PdPt4Sb2 in I4/mcm by r2SCAN+rVV10 → spin polarization of the current (negative for minority spin) 0.00 %, r.m.s. velocity on the Fermi surface 3.25 10⁵ m/s, ω_p,min over all directions 2.90 eV, ρλ 15.4 10⁻¹⁶ Ω m², minimum ρλ over the transport axes 10.9 10⁻¹⁶ Ω m², resistivity–mean free path product along the least favorable axis 19.3 10⁻¹⁶ Ω m²
Ga2GeSe in No. 115 by r2SCAN+rVV10 → volume per atom 23.5 Å³ per atom
HT-clinoenstatite MgSiO3 by r²SCAN → formation energy per atom -3.07 eV/atom [expt.: MgSiO3 (enstatite, Pbca): formation enthalpy = -1545.6 kJ/mol (298.15 K)]
(110) BaGe6N8 surface in No. 44 by r²SCAN → ionisation energy 4.46 eV